Simulation summary

strained Si (ε = +0.6%) doped to N_Al = 4 × 10¹³ cm⁻³; effective-mass theory with HSE06 parameters; square root of the mean-square radius 2.64 nm
GaP:Be (N_Be = 1×10¹⁵ cm⁻³, ε = +0.45%); effective-mass theory with HSE06 parameters; square root of the mean-square radius 2.45 nm